formula	system	functional	remark	result
Cl monomer on W(110)	-	RPBE	the same calculation in r2SCAN+rVV10 missed its lab check on barriers	activation energy for adatom hopping along the easiest direction 0.127 eV
gas-phase dissociative electron attachment e⁻ + SeH(NHMe) → SeH⁻ + NHMe	-	PBE0-D3(BJ)//ωB97X-D3(BJ)	not checked against measurements	reaction threshold energy from thermochemistry at 0 K 0.06 eV
amorphous form of InGaZnO4	O atom (bonded to 2 Ga and 1 Zn at 1.82 to 1.92 Å), defect-free, quenched sample 8	LAK on r2SCAN geometries	such values missed their lab check; a learned potential made the glass	C_Q(¹⁷O) 4.52 MHz
amorphous Al2O3 with 7.2 OH/nm²	reaction Ru(tmm)(CO)3 → Ru(tmm)(CO)2* + CO (Ru(tmm)(CO)3 = tricarbonyl(trimethylenemethane)ruthenium) at a full inhibitor layer of acetic acid (bound by AcOH + OH* → C2H3O2* + H2O; 5.4 per nm²), less one molecule per cell,, 1.11 nm² cell	HSE06-D3(BJ)//r2SCAN+rVV10	not checked against measurements; from a constrained structure, not a true saddle; one patch of a glass that a learned potential made; the reference layer relaxed to a lower form; the slab has a lower form	apparent activation energy relative to the separated reactants 2.80 eV; transition-state energy relative to the adsorbed state 3.41 eV; TS energy on the inhibited surface relative to that on the uninhibited surface, each at its best site 2.05 eV
ZrO2 in the tetragonal P42/nmc phase	clamped to the polar phase's (111) plane at -2% biaxial strain, in its own lowest orientation	r2SCAN+rVV10	-	density ρ 6.140 g cm⁻³; effective polar phonon frequency 213 1/cm
bare (100) face of TiN	intact adsorbed NO, coverage 0.86 per nm²	r2SCAN on r2SCAN+rVV10 geometries	-	WF after adsorption 3.53 eV
one-layer-thick 2D MoS2	one impact of a neutral 25 eV Ar atom, incident along the normal, aimed at a point 0.1 Å from the middle of the widest gap between the top atoms, on a line that passes 1.73 Å from S at the top and 1.87 Å from S at the top, slab at 0 K, depths below the host's highest atom, negative above it	r2SCAN molecular dynamics	one trajectory, not a mean	kinetic energy carried by the projectile 80.6 fs into the trajectory 0.02 eV; kinetic energy carried by the projectile 164.8 fs into the trajectory 0.01 eV; kinetic energy carried by the projectile 261.8 fs into the trajectory 1.89 eV; kinetic energy carried by the projectile 307.9 fs into the trajectory 4.92 eV; kinetic energy carried by the projectile 334.2 fs into the trajectory 5.12 eV
SiO2/4H-SiC (polar faces, model 4)	Si atom (bonded to 4 C at 1.83 to 1.90 Å; 1.8 Å from the defect's centre; 1.4 Å into the 4H-SiC from the interface at the C face (000-1) of 4H-SiC) at a C dangling bond (backed by three Si) (charge 0; spin moment 1 μB; 1.0 Å into the 4H-SiC from the interface at the C face (000-1) of 4H-SiC) in a stack	r2SCAN ΔSCF on HSE06 geometries	atoms' shifts narrowly missed their lab check; one small model of the interface; the mean of any spin-split line; the frozen core made Si's shifts 12% too large in test molecules	E_B(Si 2p) − ⟨E_B⟩(Si 2p inside defect-free 4H-SiC) -0.18 eV
beta-silicon nitride	C interstitial defect, charge 0, spin 1, about Cs symmetry, nucleus: Si with 4 N at 1.73 to 1.74 Å, 5.25 Å from the atom with the most spin	HSE06	-	local spin population from Voronoi analysis 0.003 electrons; PAW-sphere s spin population of the atom 0.001 electrons; spin-up minus spin-down p occupation in the atom's PAW sphere 0.001 electrons
initially bare NiAl(110), after adsorbing 17.3 F per nm²	reaction F(g) → F(surface), 0.92 nm² cell	RPBE//r2SCAN+rVV10	r2SCAN+rVV10 missed its lab check; a rebuilt layer, which a real surface needn't reach	ΔE_r averaged over coverage from 0 to this value -4.84 eV
gaseous Si(NMe2)(OMe)2	name: (dimethylamido)dimethoxosilicon	ωB97M-V//ωB97X-D3(BJ)	-	ΔE_relax (cation, neutral geometry → cation geometry) -1.62 eV; negative-ion energy change on relaxing from the neutral's geometry -0.84 eV
Ga(OH)2(H2O)-OZn(OH)(H2O)2 + HF reaction in water (Ga-O cleavage, cluster model of In, Ga, Zn or Sn oxide, e.g. IGZO, ITO)	3 further explicit waters, etchant at 1 mol/L, a path on which the metal first binds the new group	ωB97M-V/SMD//B3LYP-D4	this method missed its lab check; includes the metal's uptake of water; the metal may hold too few waters; forms with a further bridge, which can be much lower, were left out	relative electronic energy of the pre-reactive complex (separated reactants set to zero) -95.9 kJ/mol; electronic energy of the first transition state (Ga-F bond formation) relative to the separated reactants -67.6 kJ/mol; electronic energy ΔE of the intact-bond intermediate with a new non-aqua ligand on the metal, measured from the isolated reactants -92.5 kJ/mol; second-step (Ga–O bond scission) transition-state electronic energy relative to the reactants at infinite separation -63.5 kJ/mol; electronic energy of the post-reaction complex with respect to the separated reactants -82.2 kJ/mol